Simulation summary

rev-vdW-DF2 run on Me3Ga adsorbed on adsorbate-free Ni(111), coverage 1.20 per nm², reacted: split into GaCH3 (on Ni) and 2 × CH3 (on Ni), 2 Ga-C bonds opened finished: d_min(Ga_ads-Ni_surf) = 2.35 angstrom